Simulation summary

formula & theory & remark & reaction energy for separately adsorbed reactants and products [eV] \\
\hline
the reaction C2H6* → 2 CH3* on Si-terminated NbSi2(10-12) & optB88-vdW//rev-vdW-DF2 & not checked against measurements & -0.57 \\